[transition-state theory on r2SCAN+rVV10 (no better than guessing on published processes)] bare TiN(100) versus amorphous Si3N4 with 4.3 NH2 and 4.3 NH per nm², initial uptake of RuO4 after the inhibitor butylamine (100 Pa; a layer with a one-molecule gap in each cell wherever it stays), precursor at 10 Pa (remark: this method missed its lab check on sticking probabilities; first steps on ideal surfaces, not a film's selectivity; one patch of a glass that a learned potential made; the slab has a lower form; this approach missed its lab check on selectivity; uptake on Si3N4 is rough; uptake on TiN(100) is rough): log10 of the uptake rate ratio, TiN(100) versus Si3N4, 250 °C = 4.4